α-cristobalite SiO2(101) with 4.9 Q³ silanols/nm², intact adsorbed NEt3, at a coverage of 0.61/nm²
functional: r2SCAN on r2SCAN+rVV10 geometries
adsorbate-induced vacuum level shift relative to the adsorbate-free surface: -0.63 eV

amorphous Al2O3 bearing 7.2 OH groups per square nanometer, intact adsorbed RuO4, at a coverage of 0.90/nm²
functional: r2SCAN on r2SCAN+rVV10 geometries
remark: one small patch, and a learned potential made the glass; the surface is metastable, as it has a lower form
adsorbate-induced vacuum level shift relative to the adsorbate-free surface: 0.02 eV